PbHfSe3 (lead hafnium selenide) [Amm2, no. 38] by TASK → direction-averaged hole mass m_h (harmonic mean) 0.535 m0, median optical transition energy 4.447 eV
Cr3Ge [Fm-3m], -1% biaxial strain in the (111) plane by PBEsol+DMFT → theoretical VBM–CBM gap 0.0 eV; vs experiment: unstrained Cr3Ge (A15, Pm-3n): band gap 0 eV (a metal, no gap)
Cr3As2O8 [P-1, no. 2] by GGA-PBEsol (remark: not the ground state) → lowest zone-center optical phonon frequency (negative if imaginary) 98.01 1/cm
Cd3HgS4 [Amm2], +0.75% biaxial strain in the (010) plane by HSE06 → cell parameter a 4.228 Å, lattice constant b 10.02 Å, c 10.25 Å, density 5.092 g cm⁻³, average nearest-neighbor distance 2.528 Å, shortest Hg–neighbor distance in the first coordination shell 2.530 Å
C4N5S3 [P-1, no. 2], at 3 GPa by BEEF-vdW → DOS within ~0.4 eV of E_F 0.160 states/eV per atom
Au2CdSiTe4 [I-42m] by PET-MAD-S 1.6 (machine-learned potential) (remark: without LO-TO splitting) → highest phonon wavenumber at q = 0 (without LO–TO splitting) 327 1/cm
Ag2SiSe3 [Cmc21, no. 36] by GGA-PBEsol → B_0 54 GPa
Pt3Tl2SeS [R3m, no. 160] by MACE-MPA-0 (machine-learned potential) (remark: doubtful: it relaxed to a cell whose proportions differ from the given one's by over 8%; without LO-TO splitting) → highest phonon wavenumber at q = 0 (without LO–TO splitting) 271 1/cm
Zr2Ti2MoC4 [Cm], -1.5% biaxial strain in the (001) plane by r²SCAN → DOS within ~0.2 eV of E_F 0.420 states/eV per atom, strain energy 8.811 meV/atom, mean in-plane stress σ_∥ (positive = tensile) -7.582 GPa
Cu2HgTiS4 (copper mercury titanium sulfide) [I-42m, no. 121], +1.5% uniaxial strain along [100] by GGA-PBEsol → strain energy 0.442 meV/atom, σ_uniaxial (tensile > 0) 0.514 GPa
MgZrCoIn [F-43m] by rev-vdW-DF2+SOC → direction-averaged hole mass m_h (harmonic mean) 1.117 m0
YRuZn4 [F-43m] by rVV10 → B_0 109 GPa
intermetallic HfCu2 [I4/mmm, no. 139] by GGA-PBEsol → E_f -0.1 eV per atom
Sr2BiSbO6 [C2/m, no. 12] by GGA-PBEsol → effective mass of electrons 0.44 m0
intermetallic Hf6PtSn [P-3, no. 147], +4.5% biaxial strain in the (0001) plane by GGA-PBEsol → volume 21 A^3/atom
Ag4NiPtSe4 (silver nickel platinum selenide) [Cm, no. 8] by GGA-PBEsol → E_f -0.1 eV per atom
CrOCl (chromium(III) oxychloride), 2D sheet by HSE06 → magnetic moment per atom 1.0 μB/atom
CuHfNS [R-3m] by PET-OMat-S (machine-learned potential) (remark: without LO-TO splitting) → highest phonon wavenumber at q = 0 (without LO–TO splitting) 578 1/cm
CrSCl (chromium sulfide chloride) [Pmmn, no. 59], +1% biaxial strain in the (001) plane by PBEsol+DMFT → highest long-lived on-site d-electron moment in the paramagnetic (PM) phase 3.130 μB, largest instantaneous d-shell moment m_inst 3.327 μB
CdCrSi4O10 [P4/ncc, no. 130], on the lattice of MgCrSi4O10 by r²SCAN → maximum atom-resolved spin moment 3.139 μB
MgHg2Te3 (magnesium mercury telluride) [Cmc21, no. 36] by HSE06 → theoretical VBM–CBM gap 1.1 eV
ordered In0.5Al0.5P0.25As0.75 [Cmm2, no. 35], +1.5% biaxial strain in the (001) plane by r²SCAN → strain energy 3.446 meV/atom, mean in-plane stress σ_∥ (positive = tensile) 1.469 GPa
MnFeCo3PtNi2 [P2/m], +3.6% biaxial strain in the (001) plane by rVV10 → magnetic moment per atom 1.5 μB/atom
AlMo3 [Fm-3m] by LDA → DOS within ~0.2 eV of E_F 0.788 states/eV per atom, mean magnitude of the group velocity on the Fermi surface 4.585 10⁵ m/s
Hf2OCl5 [I4/mmm, no. 139] by SCAN+rVV10 → theoretical VBM–CBM gap 0.0 eV
MnCoPd2Ni2 [P2/m], -0.75% uniaxial strain along [010] by GGA-PBEsol → distance from Ni to its farthest first-shell neighbor 2.892 Å, mean ε_trans 0.243 %
Mg2ZnO3 (magnesium zinc oxide) [I4/mmm, no. 139], +0.5% biaxial strain in the (100) plane by GGA-PBEsol → effective mass of electrons 0.28 m0
Li2C2N2TeSe [P3m1] by GGA-PBEsol → direction-averaged hole mass m_h (harmonic mean) 1.056 m0
ordered Hg0.25Zn0.75S0.875Se0.125 [P3m1, no. 156] by r²SCAN → direction-averaged hole mass m_h (harmonic mean) 0.540 m0
BaNa2GeSSe3 [Cm, no. 8], +2% biaxial strain in the (001) plane by HSE06 → distance from Se to its farthest first-shell neighbor 2.372 Å, strain perpendicular to the (001) plane -1.972 %
CaZn2O3 (calcium zinc oxide) [Immm, no. 71], on the lattice of SrZn2O3 by HSEsol → transverse sound velocity v_t of the polycrystalline aggregate 2.905 km/s, elastic-constant Debye temperature T_D 423.9 K
intermetallic PtAuBi2 [P-3m1, no. 164] by PET-OMat-S (machine-learned potential) → B_0 80 GPa